monoclinic Ni$_{4}$GeSi$_{3}$ [Pm] was studied in SevenNet-0 (machine-learned potential), where its K$_{0}$ equals 157 GPa.
Within rSCAN, MgRuP2 [R3m] (remark: doubtful: the average over energy may be far from the value at the Fermi level itself, and can even change the other way) is found to have a density of states N(E) averaged over approximately E$_{F}$ ± 0.2 eV of 0.794 states/eV per atom.